Within r2SCAN+rVV10 shifted to the HSE06 gap, α-Hg3S2Cl2 is found to have a direct-transition absorption onset at α = 10 × 10⁴ cm⁻¹ of 4.10 eV, an α_dir(589 nm) of 0.00 per μm and an ideal solar cell efficiency η (thickness L = 0.5 μm, direct absorption) of 1.2 %.
Within r2SCAN meta-GGA, Mo2Pr2C3 in P21/c is found to have an elastic tensor component C44 of 73.1 GPa, an elastic tensor component C55 of 52.5 GPa, an elastic tensor component C66 of 80.2 GPa, an elastic tensor component C15 of -7.3 GPa, an elastic tensor component C25 of 6.1 GPa and an elastic tensor component C35 of 25.8 GPa.
Fe2Sr2As2N in C2/m was studied in r2SCAN shifted to the HSE06 gap, where its refractive index n (λ → ∞) equals 3.48, its high-frequency dielectric constant equals 12.1, its refractive index n (λ = 589 nm) equals 3.89, its birefringence Δn at long wavelengths equals 0.420, its birefringence Δn at 589 nm equals 1.210 and its direct-transition absorption onset at α = 1 × 10⁴ cm⁻¹ equals 1.32 eV.
ZnAgCuZr in F-43m was studied in r2SCAN meta-GGA, where its bare plasma frequency ωpl equals 4.43 eV, its root mean square (RMS) electron velocity on the Fermi surface equals 6.04 ×10⁵ m/s and its interconnect figure of merit ρλ equals 15.6 ×10⁻¹⁶ Ω m².
Within r2SCAN+rVV10, CoNiSe4 in C2/m is found to have a σ_abs/V for a small spherical nanoparticle in water at λ = 400–700 nm of 17 μm²/μm³ and a σ_abs/V for a small spherical nanoparticle in water at λ = 700–1350 nm of 5.1 μm²/μm³.
Rh4GeSb3 in Pm was studied in r2SCAN meta-GGA (remark: metallic, and in good metals electrons carry most of the heat), where its K/μ equals 2.31, its longitudinal wave speed cL equals 4.92 km s⁻¹, its transverse sound velocity equals 2.58 km s⁻¹, its average speed of sound equals 2.88 km s⁻¹, its Debye temperature equals 329 K and its κ_min equals 0.82 W/(m·K).
Ru-99 Moessbauer spectrometry of Ru2MgY2 in Immm was studied in r2SCAN meta-GGA, where its ruthenium isomer shift referenced to metallic ruthenium equals 0.14 mm/s, its nuclear quadrupole coupling constant of ruthenium equals 0.20 mm/s, its principal EFG component Vzz at the Ru site equals 2.52 ×10²¹ V/m² and its asymmetry parameter of the electric field gradient at Ru equals 0.52.
Within r2SCAN meta-GGA, AuAg2 in Immm is found to have a bare plasma frequency ωpl of 8.23 eV, a root mean square (RMS) electron velocity on the Fermi surface of 13.6 ×10⁵ m/s, an interconnect figure of merit ρλ of 10.1 ×10⁻¹⁶ Ω m², a lowest plasma frequency ωp of 7.98 eV, a maximum Drude plasma frequency of 8.40 eV and a resistivity–mean free path product along the best axis of 9.70 ×10⁻¹⁶ Ω m².
C8H6N2S6 in P21/c was studied in r2SCAN+rVV10, where its E_form equals 0.07 eV atom⁻¹.
Within r2SCAN+rVV10, ZrAuRbS3 in P21/m is found to have a hull distance of 9 meV per atom, an E_coh of 4.65 eV atom⁻¹, a calculated density of 5.33 g/cm³ and a SOC-corrected formation energy of -1.341 eV atom⁻¹.
Within r2SCAN meta-GGA, Pd2IrMg3 in P4/mmm is found to have a bulk modulus B of 120 GPa.
Within r2SCAN meta-GGA, MnAlCr2Se6 in R3 is found to have an occupied Se 4p band centre relative to EF of -3.18 eV.